With transition-state theory on ωB97M(2)//PBE0-D3(BJ), we obtain for the gas-phase reaction ZrH4 + NH3 → ZrH3(NH2) + H2 (remark: not checked against measurements; the reactants first form a complex; the barrier from the reactants' complex may be much higher) a log10 of the rate per molecule in s⁻¹ under 100 Pa of the co-reactant (200 °C) of 6.4, a log10 of the rate per molecule in s⁻¹ under 100 Pa of the co-reactant (300 °C) of 6.0 and a log10 of the rate per molecule in s⁻¹ under 100 Pa of the co-reactant (400 °C) of 5.8.

Calculations on the gas-phase dissociation AlH(OMe) → AlH + OCH3 with r2SCAN-D4//ωB97X-D3(BJ) (remark: not checked against measurements) yield a bond dissociation energy at 0 K of 3.56 eV.

With r2SCAN+rVV10//rev-vdW-DF2, we obtain for CH₃N on the Si-terminated IrSi(011) surface (axes b < a < c) (remark: the same calculation in rev-vdW-DF2 missed its lab check) a formation energy (against CH4(g), NH3(g) and H2(g)) of 1.26 eV.

Calculations on the reaction OH* + iPrOH → OiPr* + H2O (iPrOH = isopropanol) on amorphous Al2O3 with 7.2 OH per nm² (1.11 nm² cell, gas at 10 Pa) with transition-state theory on rev-vdW-DF2//r2SCAN+rVV10 (remark: not checked against measurements; one patch of a glass that a learned potential made; the slab has a lower form) yield a Arrhenius activation energy of desorption of the gaseous product (250 °C) of 0.47 eV and a log10 of the rate constant of desorption of the gaseous product in s⁻¹ (250 °C) of 11.5.

With PBE0-D3(BJ)/SMD//B3LYP-D4, we obtain for H₃PO₄-induced Si–O bond breaking in SiF₃-OAs(OH)₂, a model compound for arsenic-doped oxide (AsSG), in water (3 further explicit waters, etchant at 1 mol/L, associative path) (remark: this method missed its lab check) a Gibbs energy of the fourth transition state relative to the separated reactants (Si-O breaks, 25 °C) of 44.6 kJ/mol and a Gibbs energy of the product complex relative to the separated reactants (25 °C) of 21.8 kJ/mol.

Calculations on wurtzite Al₀.₆₇Sc₀.₃₃N with 16.7% Y on the cation sublattice ((0001) film at +3% biaxial strain, one quasi-random Al24Sc16Y8N48 cell) with r2SCAN+rVV10 yield a density of 3.749 g/cm³, an effective polar phonon frequency (perpendicular to c) of 522 cm-1 and an effective polar phonon frequency (along c) of 359 cm-1.

Calculations on the reaction SiMe3Cl → SiMe3* + Cl* (SiMe3Cl = chlorotrimethylsilane) on bare TiN(100) surface (1.16 nm² cell) with r2SCAN+rVV10 (remark: its electronic state is in doubt) yield a Si-Cl distance at the transition state (a bond that the reaction breaks) of 2.42 Å, a lower bound on the transition state's imaginary frequency of 164 cm-1 and a zero-point correction to the transition-state energy (relative to the separated reactants) of -0.03 eV.

Calculations on dissociative electron ionisation of an isolated C₃F₆ molecule giving neutral CF₃CFCF, F⁺ and 2 outgoing electrons (parent molecule: hexafluoropropene) with ωB97M-V//ωB97X-D3(BJ) yield a thermochemical threshold energy at 0 K of 22.92 eV.

With r2SCAN on r2SCAN+rVV10 geometries, we obtain for a free-standing (011) film of 8 cation layers cut from polar orthorhombic (Pca21) HfO2 (polar axis c, with 1 × (F⁻ added on the positive face and O replaced by F on the negative face) per 37 Å² cell) (remark: not checked against measurements) a surface energy (mean of both faces, relative to the crystal and free HF and H2O at 0 K) of 1.0 J/m2, an energy relative to the bulk monoclinic (P21/c) phase and free HF and H2O at 0 K of 356.2 meV per cation, an energy of the crystal that it was cut from relative to the bulk monoclinic (P21/c) phase of 61.7 meV per cation and a vacuum level at the polarization's positive face minus that at its negative face of 2.08 eV.

Calculations on gaseous AlF (name: aluminium monofluoride) with ωB97X-D3(BJ) yield a Hirshfeld charge on the Al atom of 0.32 e and a Hirshfeld charge on the F atom of -0.32 e.

With PBEsol + defect scattering theory, we obtain for the point defect Te_Al in aluminum (Al) (space group Fm3̄m) a residual resistivity in the dilute limit of 1.97 μΩ cm per at.%.

With B2GP-PLYP-D3(BJ)//ωB97X-D3(BJ), we obtain for the ionizing electron–W(C₆H₆)(CO)₃ collision in the gas phase that yields the W(C₆H₆)(CO)₂ cation, a neutral CO fragment and 2 free electrons (remark: not checked against measurements) a thermochemical threshold energy at 0 K of 9.72 eV.

With scalar-relativistic CCSD(T), we obtain for a neutral Cu atom interacting with a neutral As atom in vacuum (lowest electronic state found, relative to the separate atoms) (remark: not checked against measurements) an interaction energy (0.25 Å apart) of 9802.6 eV, an interaction energy (0.7 Å apart) of 482.1 eV, an interaction energy (0.8 Å apart) of 286.6 eV, an interaction energy (0.9 Å apart) of 166.8 eV, an interaction energy (1 Å apart) of 98.15 eV and an interaction energy (1.1 Å apart) of 59.24 eV.

Calculations on a wurtzite-phase AlN(0001) capacitor with SrO-terminated SrVO₃(001) top and bottom electrodes shorted together (8 cation planes thick, cubic perovskite SrVO3 strained to fit the film, single domain, at the interface that the polarization points away from) with r2SCAN+rVV10 (remark: not checked against measurements; an electrode reconstructed; an interface reacted) yield a distance from the film's outermost cations to the electrode's first plane of 2.70 Å, a buckling of the electrode's first plane of 2.88 Å, a Bader charge of the nearer half of the electrode of 2.30 e/nm², a mean Bader charge of the film's outermost N of -2.19 e and a greatest height of the film's N beyond its outermost cations of 3.07 Å.

Calculations on a neutral Ti atom interacting with a neutral Os atom in vacuum (lowest electronic state found, spin-unrestricted) with scalar-relativistic Hartree-Fock (remark: unlike r2SCAN's) yield a net number of unpaired spins (0.3 Å apart) of 2 and a net number of unpaired spins (0.35 Å apart) of 2.

With RPBE, we obtain for a •N=Si2 center near the Si₃N₄ interface with polar GaN surfaces (2.7 Å into the amorphous Si3N4 from interface 1, the Ga face, (0001), of GaN against Si3N4, total charge 0, reaction: N• + H2 → N-H + H) (remark: one path at one site in one model; the released atom ends up bonded, not free; not checked against measurements) an energy of the initial state relative to the neutral dangling bond alone and H2 in the gas of 1.20 eV, an energy of the transition state relative to the neutral dangling bond alone and H2 in the gas of 1.44 eV, an energy of the final state relative to the neutral dangling bond alone and H2 in the gas of -0.22 eV and a reaction energy from separated reactants to separated products of 0.26 eV.

With HSE, we obtain for Sn_In with added H near the a-HfO₂/a-In₂O₃ interface (6.6 Å into the amorphous In2O3 from interface 1) (remark: one site in one model; shallow levels aren't counted) a stable charge across the gap of amorphous In2O3 of 2 e.

With r²SCAN, we obtain for Bi on C's site at the coherent twin boundary on (111) in C (space group Fd-3m) (charge 0, with its carrier, as in a heavily doped crystal) a magnetic moment of Bi (on the site nearest the fault plane) of 0.15 μB and a magnetic moment of Bi (far from the fault) of 0.14 μB.

Calculations on the rutile phase of TiO₂ ((110) film strained 50% of the way to the lattice of SnO2, space group Ima2, the ideal rutile cell's axes a ≤ b, single domain at 0 K and fixed strain) with GGA-PBEsol (remark: the same calculation in r2SCAN+rVV10 missed its lab check; the cell is polar, so this may be a frozen ferroelectric's response; its symmetry isn't settled; undoped rutile TiO2 comes out much too soft) yield a permittivity between fields of ±1 MV/cm (normal to the film) of 59.0, a polarization induced by 1 MV/cm (normal to the film) of 5.14 μC/cm² and an energy density stored at 1 MV/cm (normal to the film) of 2.58 J/cm³.

With PBEsol on r2SCAN+rVV10 geometries, we obtain for a free-standing (011) slab of polar orthorhombic (Pca21) Hf₀.₅Zr₀.₅O₂ with 8 cation layers (polar axis c, Hf and Zr in alternate planes, in-plane lattice relaxed, with areas as cut, bare, faces named by its polarization as cut) (remark: not checked against measurements; the film left that phase as it relaxed, and what it became depends on the search) an excess energy per surface area (mean of both faces, relative to the crystal) of 0.940 J/m², an energy relative to the bulk monoclinic (P21/c) phase of 330.0 meV per cation and a vacuum level at the polarization's positive face minus that at its negative face of 0.00 eV.

Calculations on an In atom (with a share of the trapped electrons; neighbours O at 2.16, 2.19 and 2.30 Å; nearest metal In at 2.90 Å; 3.25 Å from the defect) at an O vacancy holding one H (charge -1; as H on metal; the missing O was bonded to 2 In and 1 Ga; nearest metals Ga at 1.8 Å, In at 2.2 Å, Zn at 2.7 Å, Ga at 3.0 Å and In at 3.2 Å) in low-density amorphous InGaZnO₄ (4.75 g/cm³) with r2SCAN ΔSCF (remark: not checked against measurements; a learned potential made the glass; it may ionize in a larger cell; metals trap two of the electrons, and in HSE06 such forms are almost never as stable as charge +1; without the cell's charged background, about 0.2 eV higher per unit of positive charge) yield a core-level In 3d binding-energy shift (relative to its element's mean in the defect-free film) of -0.65 eV.

Calculations on the etch step (*N)2(*NH)Si(OH) + HCl(g) → (*N)2(*NH)SiCl + H2O(g) (HCl replacing OH) on β-Si₃N₄(0001) surface with 6.0 OH groups and 6.0 NH groups per nm² (1.50 nm² cell) with RPBE//r2SCAN+rVV10 (remark: not checked against measurements; the surface is metastable, as it has a lower form) yield an adsorption energy before reaction (negative if bound) of -0.03 eV, a reaction energy (from the separated reactants to the separated products) of 0.31 eV, a reaction energy (from the separated reactants to the adsorbed products, before desorption) of 0.29 eV and a desorption energy of the gaseous product of 0.02 eV.

Calculations on the gas-phase electron-impact dissociative ionization BCl₂(PH₃) + e⁻ → PH₃⁺ + BCl₂ + 2e⁻ with B2GP-PLYP-D3(BJ)//ωB97X-D3(BJ) (remark: not checked against measurements) yield a thermochemical threshold energy at 0 K of 10.55 eV.

Calculations on a single W adatom at a close-packed step on W(110) with GGA-PBEsol (remark: the same calculation in r2SCAN+rVV10 missed its lab check on barriers) yield a hopping barrier on the upper terrace of 0.988 eV, a hopping barrier along the step's foot of 0.885 eV, a barrier for descending the step by a hop, from its upper edge of 2.256 eV, a Ehrlich-Schwoebel barrier by a hop (descent saddle less terrace saddle) of 1.740 eV, a barrier for descending the step by exchange, from its upper edge of 1.204 eV and a Ehrlich-Schwoebel barrier by exchange (descent saddle less terrace saddle) of 0.688 eV.